HSE predicts that Fe on Si's site in 3C-SiC (F-43m) (charge +2, 2 unpaired electrons) (remark: from a small supercell, whose images affect the defect strongly) has a distance from Fe to C (the nearest C) of 1.91 Å, a stretching force constant between Fe and C (the nearest C) of 7.5 eV/Å², a distance from Fe to C (the 2nd to 4th nearest C) of 1.91 Å and a stretching force constant between Fe and C (the 2nd to 4th nearest C) of 8.0 eV/Å².